Compound & Space group & Method & Theoretical band gap E$_g$ [eV] \\
\hline
BCePRu2 & Cmcm, No. 63 & HISS & 0.00 \\